With r2SCAN meta-GGA, we obtain for polar o-ZrO2 with 12.5% of the cations replaced by Y and 3.12% of the O sites left vacant as compensation (single-domain (111) epitaxial film at +2% in-plane biaxial strain, single Zr28Y4O62 SQS, 1 ∥ long axis, 3 ∥ polarization defined relative to the fluorite phase) (remark: not checked against measurements; the polar phase is strongly distorted; a more distorted form of the stress-free polar phase is lower; functionals disagree widely) a piezoelectric constant d33,f of a clamped film (along its normal) of 7.46 pm/V.